Within G0W0@ωB97X-D3(BJ)//ωB97X-D3(BJ), gaseous SbH2(NH2) (name: amidodihydridoantimony) is found to have an IE of occupied level 1, numbered from the top with degenerate levels merged of 9.7 eV.
Within G0W0@ωB97X-D3(BJ)//ωB97X-D3(BJ), gaseous SiH2(C2H4) (name: (ethylene)dihydridosilicon) is found to have an IE of occupied level 1, numbered from the top with degenerate levels merged of 9.4 eV, an IE of occupied level 2, numbered from the top with degenerate levels merged of 10.8 eV, an IE of occupied level 3, numbered from the top with degenerate levels merged of 12.7 eV, an IE of occupied level 4, numbered from the top with degenerate levels merged of 13.1 eV, an IE of occupied level 5, numbered from the top with degenerate levels merged of 14.7 eV and an IE of occupied level 6, numbered from the top with degenerate levels merged of 15.8 eV.
gaseous AlMe2(nPr) (name: dimethyl(propyl)aluminium) was studied in G0W0@ωB97X-D3(BJ)//ωB97X-D3(BJ), where its IE of occupied level 1, numbered from the top with degenerate levels merged equals 9.5 eV.
gaseous LaCp3 (name: tris(cyclopentadienyl)lanthanum) was studied in G0W0@ωB97X-D3(BJ)//ωB97X-D3(BJ) (remark: not checked against measurements), where its IE of occupied level 1, numbered from the top with degenerate levels merged equals 7.5 eV, its IE of occupied level 2, numbered from the top with degenerate levels merged equals 8.2 eV, its IE of occupied level 3, numbered from the top with degenerate levels merged equals 8.7 eV, its IE of occupied level 4, numbered from the top with degenerate levels merged equals 12.1 eV, its IE of occupied level 5, numbered from the top with degenerate levels merged equals 12.8 eV and its IE of occupied level 6, numbered from the top with degenerate levels merged equals 13.0 eV.
gaseous TiF2(NH3) (name: amminedifluorotitanium) was studied in G0W0@ωB97X-D3(BJ)//ωB97X-D3(BJ) (remark: not checked against measurements), where its IE of occupied level 1, numbered from the top with degenerate levels merged equals 6.3 eV, its IE of occupied level 2, numbered from the top with degenerate levels merged equals 6.9 eV, its IE of occupied level 3, numbered from the top with degenerate levels merged equals 13.2 eV, its IE of occupied level 4, numbered from the top with degenerate levels merged equals 13.5 eV, its IE of occupied level 5, numbered from the top with degenerate levels merged equals 14.1 eV and its IE of occupied level 6, numbered from the top with degenerate levels merged equals 14.4 eV.
Within G0W0@ωB97X-D3(BJ)//ωB97X-D3(BJ), gaseous RhMeF2 (name: difluoro(methyl)rhodium) (remark: not checked against measurements) is found to have an IE of occupied level 1, numbered from the top with degenerate levels merged of 10.1 eV, an IE of occupied level 2, numbered from the top with degenerate levels merged of 10.9 eV, an IE of occupied level 3, numbered from the top with degenerate levels merged of 10.9 eV, an IE of occupied level 4, numbered from the top with degenerate levels merged of 11.5 eV, an IE of occupied level 5, numbered from the top with degenerate levels merged of 11.9 eV and an IE of occupied level 6, numbered from the top with degenerate levels merged of 12.6 eV.
Within G0W0@ωB97X-D3(BJ)//ωB97X-D3(BJ), gaseous Ta(NEtMe)2 (name: bis(ethylmethylamido)tantalum) (remark: not checked against measurements) is found to have an IE of occupied level 1, numbered from the top with degenerate levels merged of 5.5 eV, an IE of occupied level 2, numbered from the top with degenerate levels merged of 5.9 eV, an IE of occupied level 3, numbered from the top with degenerate levels merged of 6.2 eV, an IE of occupied level 4, numbered from the top with degenerate levels merged of 8.4 eV, an IE of occupied level 5, numbered from the top with degenerate levels merged of 9.0 eV and an IE of occupied level 6, numbered from the top with degenerate levels merged of 11.3 eV.
gaseous TaCl4(OCH2CF3) (name: tetrachloro(2,2,2-trifluoroethoxo)tantalum) was studied in G0W0@ωB97X-D3(BJ)//ωB97X-D3(BJ) (remark: not checked against measurements), where its IE of occupied level 1, numbered from the top with degenerate levels merged equals 11.3 eV, its IE of occupied level 2, numbered from the top with degenerate levels merged equals 11.8 eV, its IE of occupied level 3, numbered from the top with degenerate levels merged equals 11.9 eV, its IE of occupied level 4, numbered from the top with degenerate levels merged equals 12.2 eV, its IE of occupied level 5, numbered from the top with degenerate levels merged equals 12.2 eV and its IE of occupied level 6, numbered from the top with degenerate levels merged equals 13.0 eV.
gaseous ScH(NHMe)2 (name: hydridobis(methylamido)scandium) was studied in G0W0@ωB97X-D3(BJ)//ωB97X-D3(BJ) (remark: not checked against measurements), where its IE of occupied level 1, numbered from the top with degenerate levels merged equals 8.7 eV, its IE of occupied level 2, numbered from the top with degenerate levels merged equals 9.0 eV, its IE of occupied level 3, numbered from the top with degenerate levels merged equals 9.4 eV, its IE of occupied level 4, numbered from the top with degenerate levels merged equals 11.3 eV, its IE of occupied level 5, numbered from the top with degenerate levels merged equals 11.7 eV and its IE of occupied level 6, numbered from the top with degenerate levels merged equals 13.7 eV.
Within G0W0@ωB97X-D3(BJ)//ωB97X-D3(BJ), gaseous TeBr4 (name: tellurium tetrabromide) is found to have an IE of occupied level 1, numbered from the top with degenerate levels merged of 9.6 eV.
Within G0W0@ωB97X-D3(BJ)//ωB97X-D3(BJ), gaseous Al(nPr)Cl2 (name: dichloro(propyl)aluminium) is found to have an IE of occupied level 1, numbered from the top with degenerate levels merged of 10.7 eV.
Within G0W0@ωB97X-D3(BJ)//ωB97X-D3(BJ), gaseous MoCl2(CO)2 (name: dicarbonyldichloromolybdenum) (remark: not checked against measurements) is found to have an IE of occupied level 1, numbered from the top with degenerate levels merged of 8.8 eV, an IE of occupied level 2, numbered from the top with degenerate levels merged of 9.2 eV, an IE of occupied level 3, numbered from the top with degenerate levels merged of 9.8 eV, an IE of occupied level 4, numbered from the top with degenerate levels merged of 11.8 eV, an IE of occupied level 5, numbered from the top with degenerate levels merged of 12.0 eV and an IE of occupied level 6, numbered from the top with degenerate levels merged of 12.3 eV.
gaseous NiF(OH) (name: fluoro(hydroxo)nickel) was studied in G0W0@ωB97X-D3(BJ)//ωB97X-D3(BJ) (remark: not checked against measurements), where its IE of occupied level 1, numbered from the top with degenerate levels merged equals 11.7 eV, its IE of occupied level 2, numbered from the top with degenerate levels merged equals 12.0 eV, its IE of occupied level 3, numbered from the top with degenerate levels merged equals 12.1 eV, its IE of occupied level 4, numbered from the top with degenerate levels merged equals 12.2 eV, its IE of occupied level 5, numbered from the top with degenerate levels merged equals 12.4 eV and its IE of occupied level 6, numbered from the top with degenerate levels merged equals 12.7 eV.
gaseous CrO2Cl2 (name: dichlorodioxochromium) was studied in G0W0@ωB97X-D3(BJ)//ωB97X-D3(BJ) (remark: not checked against measurements), where its IE of occupied level 1, numbered from the top with degenerate levels merged equals 12.2 eV, its IE of occupied level 2, numbered from the top with degenerate levels merged equals 12.3 eV, its IE of occupied level 3, numbered from the top with degenerate levels merged equals 13.1 eV, its IE of occupied level 4, numbered from the top with degenerate levels merged equals 13.3 eV, its IE of occupied level 5, numbered from the top with degenerate levels merged equals 13.7 eV and its IE of occupied level 6, numbered from the top with degenerate levels merged equals 14.3 eV.
gaseous Ag(PH3) (name: (phosphine)silver) was studied in G0W0@ωB97X-D3(BJ)//ωB97X-D3(BJ) (remark: not checked against measurements), where its IE of occupied level 1, numbered from the top with degenerate levels merged equals 5.7 eV, its IE of occupied level 2, numbered from the top with degenerate levels merged equals 10.2 eV, its IE of occupied level 3, numbered from the top with degenerate levels merged equals 10.4 eV, its IE of occupied level 4, numbered from the top with degenerate levels merged equals 11.4 eV, its IE of occupied level 5, numbered from the top with degenerate levels merged equals 12.8 eV and its IE of occupied level 6, numbered from the top with degenerate levels merged equals 14.7 eV.
gaseous MoO2Cl2(py) (name: dichlorodioxo(pyridine)molybdenum) was studied in G0W0@ωB97X-D3(BJ)//ωB97X-D3(BJ) (remark: not checked against measurements), where its IE of occupied level 1, numbered from the top with degenerate levels merged equals 10.5 eV, its IE of occupied level 2, numbered from the top with degenerate levels merged equals 10.7 eV, its IE of occupied level 3, numbered from the top with degenerate levels merged equals 11.0 eV, its IE of occupied level 4, numbered from the top with degenerate levels merged equals 11.4 eV, its IE of occupied level 5, numbered from the top with degenerate levels merged equals 11.5 eV and its IE of occupied level 6, numbered from the top with degenerate levels merged equals 11.6 eV.
Within G0W0@ωB97X-D3(BJ)//ωB97X-D3(BJ), gaseous TaCl2Br2 (name: dibromodichlorotantalum) (remark: not checked against measurements) is found to have an IE of occupied level 1, numbered from the top with degenerate levels merged of 7.4 eV, an IE of occupied level 2, numbered from the top with degenerate levels merged of 11.0 eV, an IE of occupied level 3, numbered from the top with degenerate levels merged of 11.4 eV, an IE of occupied level 4, numbered from the top with degenerate levels merged of 11.6 eV, an IE of occupied level 5, numbered from the top with degenerate levels merged of 12.1 eV and an IE of occupied level 6, numbered from the top with degenerate levels merged of 12.3 eV.
Within G0W0@ωB97X-D3(BJ)//ωB97X-D3(BJ), gaseous TaCl(OEt) (name: chloro(ethoxo)tantalum) (remark: not checked against measurements; a ground state's spin is unsure; spin-contaminated) is found to have an IE of occupied level 1, numbered from the top with degenerate levels merged of 7.1 eV, an IE of occupied level 2, numbered from the top with degenerate levels merged of 7.7 eV, an IE of occupied level 3, numbered from the top with degenerate levels merged of 7.8 eV, an IE of occupied level 4, numbered from the top with degenerate levels merged of 11.6 eV, an IE of occupied level 5, numbered from the top with degenerate levels merged of 12.1 eV and an IE of occupied level 6, numbered from the top with degenerate levels merged of 12.2 eV.
Within G0W0@ωB97X-D3(BJ)//ωB97X-D3(BJ), gaseous MoHF5 (name: pentafluorohydridomolybdenum) (remark: not checked against measurements) is found to have an IE of occupied level 1, numbered from the top with degenerate levels merged of 13.1 eV, an IE of occupied level 2, numbered from the top with degenerate levels merged of 14.7 eV, an IE of occupied level 3, numbered from the top with degenerate levels merged of 15.3 eV, an IE of occupied level 4, numbered from the top with degenerate levels merged of 15.7 eV, an IE of occupied level 5, numbered from the top with degenerate levels merged of 16.4 eV and an IE of occupied level 6, numbered from the top with degenerate levels merged of 17.2 eV.
Within G0W0@ωB97X-D3(BJ)//ωB97X-D3(BJ), gaseous PMe2(NHMe) (name: dimethyl(methylamino)phosphine) is found to have an IE of occupied level 1, numbered from the top with degenerate levels merged of 8.7 eV, an IE of occupied level 2, numbered from the top with degenerate levels merged of 9.1 eV, an IE of occupied level 3, numbered from the top with degenerate levels merged of 11.9 eV, an IE of occupied level 4, numbered from the top with degenerate levels merged of 12.7 eV, an IE of occupied level 5, numbered from the top with degenerate levels merged of 13.9 eV and an IE of occupied level 6, numbered from the top with degenerate levels merged of 14.1 eV.
gaseous SiMe3(OEt) (name: ethoxytrimethylsilane) was studied in G0W0@ωB97X-D3(BJ)//ωB97X-D3(BJ), where its IE of occupied level 1, numbered from the top with degenerate levels merged equals 10.1 eV, its IE of occupied level 2, numbered from the top with degenerate levels merged equals 10.7 eV, its IE of occupied level 3, numbered from the top with degenerate levels merged equals 11.5 eV, its IE of occupied level 4, numbered from the top with degenerate levels merged equals 11.5 eV, its IE of occupied level 5, numbered from the top with degenerate levels merged equals 13.3 eV and its IE of occupied level 6, numbered from the top with degenerate levels merged equals 13.6 eV.
gaseous Pt(CO)3(PMe3) (name: tricarbonyl(trimethylphosphine)platinum) was studied in G0W0@ωB97X-D3(BJ)//ωB97X-D3(BJ) (remark: not checked against measurements), where its IE of occupied level 1, numbered from the top with degenerate levels merged equals 7.6 eV, its IE of occupied level 2, numbered from the top with degenerate levels merged equals 8.4 eV, its IE of occupied level 3, numbered from the top with degenerate levels merged equals 10.4 eV, its IE of occupied level 4, numbered from the top with degenerate levels merged equals 12.0 eV, its IE of occupied level 5, numbered from the top with degenerate levels merged equals 12.4 eV and its IE of occupied level 6, numbered from the top with degenerate levels merged equals 14.2 eV.
gaseous AlMe2(iPr) (name: isopropyldimethylaluminium) was studied in G0W0@ωB97X-D3(BJ)//ωB97X-D3(BJ), where its IE of occupied level 1, numbered from the top with degenerate levels merged equals 9.2 eV.
Within G0W0@ωB97X-D3(BJ)//ωB97X-D3(BJ), gaseous RuF2(CO) (name: carbonyldifluororuthenium) (remark: not checked against measurements) is found to have an IE of occupied level 1, numbered from the top with degenerate levels merged of 9.8 eV, an IE of occupied level 2, numbered from the top with degenerate levels merged of 10.5 eV, an IE of occupied level 3, numbered from the top with degenerate levels merged of 10.9 eV, an IE of occupied level 4, numbered from the top with degenerate levels merged of 11.1 eV, an IE of occupied level 5, numbered from the top with degenerate levels merged of 11.5 eV and an IE of occupied level 6, numbered from the top with degenerate levels merged of 12.0 eV.